{"compound": "YIrAl", "space_group": "P-62m", "method": "optPBE-vdW", "remark": "doubtful: it includes the strain energy of another functional's geometry", "formation enthalpy [eV/atom]": -0.97}
{"compound": "Mg2 Ni3 Pt3", "space_group": "Pmmm", "system": "same cell size and shape as Pt₃Ni₃Zn₂", "method": "PBEsol+DMFT", "maximum long-time d-shell magnetic moment in the paramagnetic phase [μ_B]": 0.324, "maximum short-time (τ = 0) d-shell moment [μ_B]": 1.017, "quasiparticle mass enhancement": 1.870}